{"formula": "Ba2Cd2In", "sg": "#71", "xc": "PET-MAD-S 1.6 (machine-learned potential)", "E_form [eV/atom]": -0.4}